Task: estimate the HSE06 result for a substitutional Ge impurity at the Y site neighboring a vacant Y site in cubic Y₂O₃ (charge -1, spin 1/2, on the Y site with 6 O at a mean 2.28 Å and the Y site with 6 O at a mean 2.28 Å, about C1 symmetry, nucleus: Y with 6 O at 2.20 to 2.50 Å, 2.22 Å from the atom with the most spin) (remark: this charge is never the stable one; the isotropic part lacks core polarization).
Answer: isotropic hyperfine constant a of yttrium-89 8.38 MHz and ⁸⁹Y uniaxial hyperfine constant (A∥ − a_iso)/2 -0.24 MHz